Computed values

We ran transition-state theory on rev-vdW-DF2//r2SCAN+rVV10 on the reaction MoO2Cl2 → MoO2Cl* + Cl* at a full inhibitor layer of aniline (bound by aniline → C6H6N* + ½ H2; 3.5 per nm²) on (110) face of tungsten with a half monolayer of atomic oxygen adsorbed in threefold hollow positions (2×1 periodicity) (A = 1.70 nm², P = 10 Pa) (remark: not checked against measurements; from a constrained structure, not a true saddle; the product can fall back, so it assumes a further step that takes 1 s; the top may be a constrained point on the way into the layer; with estimated vibrations) and found that its log10 of the net rate per site in s⁻¹ at 250 °C, ignoring competing reactions is -19.0, its log10 of the net rate per site in s⁻¹ at 400 °C, ignoring competing reactions is -17.9 and its log10 of the net rate per site in s⁻¹ at 550 °C, ignoring competing reactions is -17.2.
When the reaction O-[C3H9Si]* + ZnEt2 → O-ZnEt* + [C3H9Si]Et (ZnEt2 = diethylzinc) at a full inhibitor layer of (dimethylamino)trimethylsilane (bound by SiMe3(NMe2) + H* → SiC3H9* + C2H7N; 2.5 per nm²) on amorphous HfO₂ with 6.7 OH/nm² (A = 1.19 nm², P = 10 Pa) is calculated with transition-state theory on HSE06-D3(BJ)//r2SCAN+rVV10 (remark: not checked against measurements; one patch of a glass that a learned potential made; with estimated vibrations), the log10 of the rate constant from the adsorbed state in s⁻¹ at 250 °C is -9.9.
We ran transition-state theory on r2SCAN+rVV10 on the reaction O-H* + Ru(C6H6)(chd) → O-Ru(chd)(C6H6·H)* (Ru(C6H6)(chd) = (benzene)(1,3-cyclohexadiene)ruthenium) on β-Si3N4(0001) with 6.0 OH and 6.0 NH per nm² (1.50 nm² cell, gas at 10 Pa) (remark: this method missed its lab check on sticking probabilities; a lower path may exist; the slab has a lower form; with estimated vibrations) and found that its log10 of the first-order pre-exponential factor for reaction of the adsorbed species in s⁻¹ at 250 °C is 12.5 and its log10 of the rate constant from the adsorbed state in s⁻¹ at 250 °C is -2.7.
We ran r2SCAN+rVV10 on the reaction [C6H5N]H* + HfCp(OMe)3 → [C6H5N]Hf(C5H5)(OMe)2* + MeOH (HfCp(OMe)3 = (cyclopentadienyl)trimethoxohafnium) at a full inhibitor layer of aniline (bound by aniline → C6H6N* + ½ H2; 5.4 per nm²), less one molecule per cell, on bare Cu(111) surface (simulation cell cross-section 1.48 nm²) and found that its reacting H-O distance at the transition state is 1.18 Å, its reacting Hf-N distance at the transition state is 2.26 Å, its reacting N-H distance at the transition state is 1.29 Å and its reacting Hf-O distance at the transition state is 2.18 Å.